DFT results

According to mTASK, triclinic Rh$_{3}$Ga$_{5}$ (No. 2) has a DOS within ~0.4 eV of E$_{F}$ of 0.239 states/eV per atom.

At the PBEsol level, the (10-10) surface plane of hexagonal TiPdIn (No. 189) (4.4 Å film) shows a vacuum work function of 4.29 eV.

At the LDA level, orthorhombic WMoSeTe$_{3}$ (No. 31) shows an average electron effective mass of 0.58 m_0.

At the PBEsol+DMFT level, the (0001) surface plane of rhombohedral cobalt metal (No. 166) (6.7 Å film) shows a maximum PM-phase persistent d-shell moment of 1.579 μB, a max. d-shell μ$_{inst}$ of 1.877 μB and a mass enhancement m*/m of 3.346.

According to PET-OMAD-S+D3(BJ) (machine-learned potential), a Br atom occupying a Se lattice site (site 3 of 3) in orthorhombic ordered GaSe$_{0.75}$S$_{0.25}$ (No. 26) (1 in 12) has a ΔE$_{sub}$ of 0.35 eV.

According to PBEsol, a (10-11) surface slab of silicon(IV) oxide (about 14 Å thick, with S for the outermost O) has a computed VBM–CBM gap of 1.25 eV.

According to HSE06, trigonal Ba$_{2}$Sr$_{7}$ (No. 164) has a DOS within ~0.2 eV of E$_{F}$ of 1.282 states/eV per atom.

According to PBEsol+DMFT, a Li atom occupying a Pt lattice site in L10 NiPt (1 in 16) has a maximum PM-phase persistent d-shell moment of 0.336 μB and a max. d-shell μ$_{inst}$ of 1.067 μB.

At the OFR2 level, Al substituting for Zn (4-fold site) in Zn3Ga2Si3N8 (Cmm2) (1 in 6) (remark: doubtful) shows a net μ$_{spin}$ per cell of 0.407 μB and a largest atomic spin magnetic moment of 0.032 μB.

According to PBEsol, PtNi2 (C2/m) has a lattice parameter a of 8.089 Å, a cell parameter along the b axis of 3.661 Å and a c-axis length of 5.142 Å.

According to HSE06, a Sb atom occupying an As lattice site (site 5 of 5) in monoclinic In$_{5}$Al$_{3}$P$_{3}$As$_{5}$ (No. 6) (1 in 10) (remark: doubtful: it includes the strain energy of another functional's geometry) has a ΔE$_{sub}$ of 0.71 eV.

At the r2SCAN level, the (010) surface of Ba2TiS3Se (Immm) (7.3 Å film) shows a surface formation energy of 0.51 J/m^2.

According to r2SCAN, a Ru atom occupying a vanadium lattice site in A15 V$_{3}$Co (1 in 24) has a DOS within ~0.4 eV of E$_{F}$ of 1.010 states/eV per atom.

According to PET-OMat-S (machine-learned potential), a neutral Sn vacancy (next to 2 Ge and 2 Si) in SnGe6Si (Cm) (32-atom cell, from the pure elements) has an E$_{f}$ of 2.66 eV.

At the HISS+SOC level, TiPt2Al (P4/mmm) shows a DOS within ~0.2 eV of E$_{F}$ of 0.376 states/eV per atom and an avg. Fermi velocity v$_{F}$ of 4.962 10⁵ m/s.

According to r2SCAN, a (11-20) surface slab of PtAu$_{3}$ (about 7 Å thick ({110} on the underlying cubic axes)) (remark: doubtful) has a DOS within ~0.2 eV of E$_{F}$ of 0.457 states/eV per atom.